First-principles data

La2InH2 (No. 139), neutral V_La center
functional: r2SCAN with the RPA's correction
La vacancy formation energy with RPA correction: 3.17 eV